HSE06-D3(BJ)//r2SCAN+rVV10 run on β-Si3N4(0001) with 6.0 NH2 and 6.0 NH per nm², reaction N-H* + B(OMe)3 → N-B(OMe)2* + MeOH (first ligand exchange), 1.50 nm² cell finished: lowest unoccupied energy level of the product slab with respect to vacuum, without any gaseous by-product = -0.72 eV
r2SCAN+rVV10 run on Ge(100)-(2×1) surface with one OH and one H per dimer (all OH on the same side of the dimer row), etch step (*Ge)2(*GeH)Ge(OH) + HF(g) + H2O(g) → (*Ge)2GeF(OH) + *GeH2 + H2O(g) (HF breaking the Ge-Ge dimer bond, with H2O as the proton's relay), at the Ge initially bonded to O at 1.80 Å and to Ge at 2.44, 2.45 and 2.51 Å, breaking its 2.51 Å bond, 1.28 nm² cell (remark: its k-points omit Γ, so the gap may be too wide) finished: vacuum-aligned lowest unoccupied level of the product slab, free of gaseous products = -3.64 eV